Simulation summary

At the HISS level, GaCuRhCa2 (Imm2, orthorhombic) shows a mean density of states in a window of roughly ±0.2 eV centred on EF of 0.349 states/eV per atom, a G_VRH of 27.60 GPa, a Young's modulus E in the Hill approximation of 71.61 GPa, a ν_VRH of 0.297, a longitudinal sound velocity vl (polycrystalline) of 4.380 km s⁻¹ and a shear sound speed (polycrystalline) of 2.352 km s⁻¹.

At the r2SCAN-L level, Ni2RhTi (I4/mmm, tetragonal) (P = 4.5 GPa) shows a mean density of states in a window of roughly ±0.2 eV centred on EF of 0.871 states/eV per atom, a ⟨vF⟩ of 2.081 10⁵ m/s, a spin polarisation near the Fermi level of -45.01 % and a highest spin moment of any atom of 0.408 Bohr magnetons.

According to HSE06 hybrid DFT, IrCsRb2Cl6 (I4/m, tetragonal) has an E_f of -1.54 eV per atom.

According to r2SCAN meta-GGA, Ga2Zn2GdSr (P-3m1, trigonal) has a mean density of states in a window of roughly ±0.2 eV centred on EF of 0.357 states/eV per atom, a spin polarisation near the Fermi level of -0.61 %, a G_VRH of 40.01 GPa, a Young's modulus E in the Hill approximation of 96.86 GPa, an elastic modulus C11 of 141.6 GPa and an elastic modulus C12 of 20.65 GPa.